Simulation summary

Compound & Symmetry & Case & Functional & Remark & Result \\
\hline
zincite (zinc(II) oxide) & - & (Na$_{\mathrm{Zn}}$–S$_{\mathrm{O}}$) defect complex, charge 0, spin 1/2, about C3v symmetry, nucleus: Zn with 4 O at 1.96 to 1.98 Å, 4.58 Å from the atom with the most spin, mean of 6 alike & PBEsol on HSE06 geometries & this charge is never the stable one; not a gapped ground state in this method & ⁶⁷Zn electric quadrupole coupling e²qQ/h 2.73 MHz; spin density integrated over the atom's Voronoi cell 0.003 electrons \\
monoclinic indium gallium zinc oxide & P2/m, no. 10 & (Li$_{\mathrm{Zn}}$–Zn$_{\mathrm{Ga}}$) defect complex, Ga and Zn ordered in rows, charge -1, spin 1/2, about C1 symmetry, nucleus: Zn with 5 O at 1.98 to 2.24 Å, part of the defect, 2.01 Å from the atom with the most spin & HSE06 hybrid DFT & - & ⁶⁷Zn electric quadrupole coupling e²qQ/h 8.74 MHz; quadrupolar asymmetry parameter η$_{Q}$ 0.44; spin density integrated over the atom's Voronoi cell -0.003 electrons; local s-channel spin population (PAW-sphere projection) -0.004 electrons; PAW-sphere p spin population of the atom -0.006 electrons; d contribution to the site's PAW-sphere spin magnetisation 0.006 electrons \\